Calculated properties

r²SCAN+D3(BJ) gives CuSnO2 [C2/m] (-4.5% biaxial strain in the (010) plane) a net spin moment of 0.00 μB/atom. DFT-PBEsol gives rhombohedral Th-Bi compound ThBi [R-3m, #166] (under uniaxial strain of +1% in the [0001] direction) a unit-cell edge length a of 3.610 Å, a lattice parameter c of 15.91 Å, a density ρ of 12.24 g/cc, an average nearest-neighbour interatomic distance of 3.373 Å, a shortest Bi–neighbor distance in the first coordination shell of 3.373 Å and a maximum distance from Bi to its first-shell neighbors of 3.610 Å.